{"compound": "O₂* dissociation to 2 O* on CO/Ir(111) at a coverage of 7.8 CO/nm²", "system": "simulation cell of 1.03 nm² in the surface plane", "method": "rev-vdW-DF2", "breaking O–O bond length in the transition state [Å]": 1.73, "transition-state imaginary-mode wavenumber with immobile slab atoms, sign dropped [cm-1]": 333, "net Bader charge of the adsorbate at the transition state [e]": -0.93, "zero-point energy correction to the forward activation energy [eV]": -0.03}
{"compound": "reaction H2O2* → 2 OH* on Rh(111) precovered with 1.3 hfac per nm²", "system": "1.57 nm² cell, hfac: hexafluoroacetylacetonate", "method": "rev-vdW-DF2", "remark": "the saddle is mainly another motion than the bond's breaking", "breaking O–O bond length in the transition state [Å]": 1.51, "transition-state imaginary-mode wavenumber with immobile slab atoms, sign dropped [cm-1]": 48, "net Bader charge of the adsorbate at the transition state [e]": 0.07, "zero-point energy correction to the forward activation energy [eV]": -0.01}